Simulation summary

Calculations on As2TeSe6 (C2/m) with r²SCAN+rVV10 yield an absorption of a small sphere in water (400 to 700 nm) of 5.3 μm²/μm³ and an absorption of a small sphere in water (700 to 1350 nm) of 4.8 μm²/μm³.
With r2SCAN, we obtain for LaAuZn2Ga (Imm2) an absorption of a small sphere in water (400 to 700 nm) of 24 μm²/μm³ and an absorption of a small sphere in water (700 to 1350 nm) of 5.5 μm²/μm³.
With r2SCAN, we obtain for CaMg3 (Fm-3m) an absorption of a small sphere in water (400 to 700 nm) of 18 μm²/μm³ and an absorption of a small sphere in water (700 to 1350 nm) of 3.9 μm²/μm³.
Calculations on LaRhPdGe2 (P4/nmm) with r2SCAN yield an absorption of a small sphere in water (400 to 700 nm) of 25 μm²/μm³ and an absorption of a small sphere in water (700 to 1350 nm) of 6.1 μm²/μm³.
Calculations on CaY2Rh9 (R-3m) with r2SCAN yield an absorption of a small sphere in water (400 to 700 nm) of 13 μm²/μm³ and an absorption of a small sphere in water (700 to 1350 nm) of 3.4 μm²/μm³.
With r2SCAN, we obtain for NiPtGa4 (P4/mmm) an absorption of a small sphere in water (400 to 700 nm) of 22 μm²/μm³ and an absorption of a small sphere in water (700 to 1350 nm) of 2.0 μm²/μm³.
With r2SCAN, we obtain for FeIr6Ga (P4/mmm) an absorption of a small sphere in water (400 to 700 nm) of 9.4 μm²/μm³ and an absorption of a small sphere in water (700 to 1350 nm) of 2.7 μm²/μm³.
With r2SCAN, we obtain for AgAuSb (F-43m) an absorption of a small sphere in water (400 to 700 nm) of 15 μm²/μm³ and an absorption of a small sphere in water (700 to 1350 nm) of 9.5 μm²/μm³.